First-principles data

With optB88-vdW//rev-vdW-DF2, we obtain for the surface dissociation step CH3C(C)C(CH)CH3* + * → CH3C(C)C(C)CH3* + H* on Al/Ru-terminated RuAl(110) (remark: the same calculation in rev-vdW-DF2 missed its lab check) an activation barrier relative to the adsorbed reactant of 0.20 eV. Calculations on reacted SiH2I2 (split into SiH (on Pd), H (on Pd) and 2 × I (on Pd)) on bare Pd(111) (coverage 0.95 per nm²) with r²SCAN on r²SCAN+rVV10 geometries (remark: other products may be lower) yield a Φ_(surface+adsorbate) of 4.84 eV. With r2SCAN, we obtain for an O atom (bonded to 3 In and 1 Zn; 2.47 Å from the defect) at two interstitial H from a split H2 (charge 0; as one H on metal and a hydroxyl; the metals nearest to either H are Zn at 1.7 Å, Zn at 1.8 Å, In at 2.7 Å, Zn at 2.7 Å and Zn at 2.7 Å) in amorphous multicomponent oxide with In, Ga and Zn cations in a mole ratio of 5:1:6 (remark: not checked against measurements; a learned potential made the glass; with the core hole its sign may differ) an O 1s BE shift (initial state only) vs. mean O BE of the defect-free film of 0.15 eV and an initial-state O 1s core-level shift (CLS) from the same atom's binding energy in the pristine structure of -0.09 eV. With HSE06, we obtain for Au on C's site in C (Fd-3m) (charge -2, spin 1/2, about Cs symmetry, nucleus: C with 3 C at 1.48 to 1.49 Å and 1 Au at 1.92 Å, with the most spin) a ¹³C hyperfine tensor eigenvalue with the smallest absolute value of 19.5 MHz, a principal ¹³C hyperfine coupling constant of intermediate magnitude of 19.6 MHz, a largest-magnitude principal value of the ¹³C hyperfine tensor of 138 MHz and a core contribution to A_iso(¹³C) of -48.7 MHz. With HSE06, we obtain for an Al vacancy near the interface of SiO2 on the polar faces of Al0.25Ga0.75N (5.8 Å into the Al0.25Ga0.75N from interface 1, the metal face, (0001), of Al0.25Ga0.75N against SiO2, at a site bonded to 4 N) (remark: one site in one model; this method missed its lab check) an energy of the 0/-1 transition level relative to the valence-band edge of Al0.25Ga0.75N of 1.53 eV, a CTL (0/-1) depth below the Al0.25Ga0.75N CBM of 2.18 eV, a 0/-1 CTL referenced to the VBM of amorphous SiO2 of 2.43 eV and a thermodynamic transition level (0/-1), energy below the conduction band minimum of amorphous SiO2 of 5.04 eV. With RPBE on r²SCAN+rVV10 geometries, we obtain for a shorted MIM capacitor with a wurtzite Al0.67Sc0.33N(0001) dielectric and Mo(110) electrodes (8 cation planes thick, ordered alloy with zigzag chains of the rarer cation, bcc Mo strained to fit the film, single domain, with Y in place of all the outermost cations at its top interface) (remark: not checked against measurements; an interface reacted; an energy is sensitive to spin) a ΔE (Pup state minus P_down state) of 0.19 J/m^2. With optB88-vdW//rev-vdW-DF2, we obtain for the reaction WBr5(g) + 5/4 N2H4(g) → W(s) + 5/4 N2(g) + 5 HBr(g) (remark: this method missed its lab check, putting depositions too far uphill) an electronic energy of reaction of 0.88 eV, a Gibbs free energy of reaction at 200 °C and 1 bar partial pressure of each gas of -2.32 eV, a Gibbs free energy of reaction at 300 °C and 1 bar partial pressure of each gas of -2.85 eV and a Gibbs free energy of reaction at 400 °C and 1 bar partial pressure of each gas of -3.38 eV. With r2SCAN, we obtain for an O atom (bonded to 4 In; 3.36 Å from the defect) at interstitial H (charge -1; as a hydroxyl; nearest metals In at 2.5 Å, In at 2.5 Å, In at 2.6 Å, In at 2.9 Å and In at 2.9 Å) in amorphous In-Zn oxide (In:Zn = 5:1) (remark: such values missed their lab check; a learned potential made the glass; the structure isn't a minimum in HSE06; it may ionize in a larger cell; metals trap two of the electrons, and in HSE06 such forms are almost never as stable as charge +1; includes a lasting rearrangement of the glass) a C_Q(¹⁷O) of 2.63 MHz and a ηQ of 0.53. Calculations on Ti on Ta's site in amorphous Ta39Al14N47 (mean over sites) with r2SCAN (remark: a learned potential made the glass) yield a Bader charge of Ti of 1.57 e, a Bader atomic volume of Ti of 9.8 Å³, a local magnetic moment of Ti of 0 μB and a nearest-neighbour distance from Ti of 2.05 Å. Calculations on a Ca–Ga defect pair (Ca_{Al}–Ga_{Al}) in w-aluminum nitride (charge 0, spin 1/2, about C1 symmetry, nucleus: Al with 4 N at 1.87 to 1.90 Å, 4.51 Å from the atom with the most spin) with PBEsol on HSE06 geometries yield an e²qQ/h of ²⁷Al of -2.22 MHz and a N↑ − N↓ in the atom's Voronoi cell of 0.005 electrons. Calculations on a C–O defect pair (C_{As}–O_{As}) in zinc blende aluminum arsenide (F-43m) (charge 0, Cs symmetry, local vibrational mode: the highest of 12 found about its light atoms, mainly a stretch of Al-C) with r2SCAN (remark: further local modes may be missing) yield a harmonic frequency ω of 693 cm⁻¹, an ω_harm (64-site cell, 1 k-point) of 684 cm⁻¹ and a harmonic LVM frequency (defect carbon as ¹³C instead of ¹²C) of 672 cm⁻¹. With PBE0-D3(BJ), we obtain for the gas-phase reaction LaCp2(NEtMe) → LaCp2 + NEtMe (remark: not checked against measurements) a ΔS of reaction at T = 298 K and p = 1 bar of 200 J/(mol K). Calculations on monoclinic (P21/c) HfO2 with La on 12.5% of the cation sites and compensating vacancies on 3.12% of the O sites, with the dopants filling adjacent cation planes in turn, normal to the polar phase's a axis (σ = 0, Hf28La4O62 supercell) with HSE06 on r²SCAN+rVV10 geometries (remark: not checked against measurements) yield an energy relative to the polar o-phase (Pca2_1) of -41.4 meV per formula unit. With ωB97M-V/SMD//B3LYP-D4 with no outer waters, we obtain for C2H4NO2⁻ binding to [V(H2O)6]³⁺ in water (giving [V(C2H5NO2)(OH)(H2O)4]²⁺ + H2O) (ligand, in any protonation state: glycinate) (remark: this method missed its lab check; the method's mean absolute error on like measurements is 9.3 log units) a log10 of the complex formation constant at 25 °C of 22.6 and a standard Gibbs free energy of reaction at 25 °C of -129.2 kJ/mol. Calculations on rutile GeO2 (P42/mnm) containing 1.5×10²¹ cm⁻³ substitutional Ta on Ge sites (4.17% site fraction) (neutral dopants arranged periodically, fixed undoped r2SCAN cell, without spin-orbit interaction) with TASK on r²SCAN geometries (remark: not checked against measurements) yield a total moment μ_tot per dopant of 1 μB, a μ(Ta) of 0.75 μB and a magnetic moment on the ligands of Ta of -0.12 μB. Calculations on the gas-phase reaction Si(OCH3)3(CH2CH2CH3) + cyclo[NHSiH2NHSiH2] → Si(OCH3)2(CH2CH2CH3)(NHSiH2NHSiH2OCH3) (second reactant: a molecular model of a silazane ring of two Si; surface modeled: silicon nitride) with ωB97M-V//ωB97X-D3(BJ) (remark: not checked against measurements; a structure keeps a stray imaginary mode; a lower saddle may exist) yield an enthalpy of the singlet transition state for step 1 of 2 relative to the separated reactants at 298 K of 18.2 kJ/mol.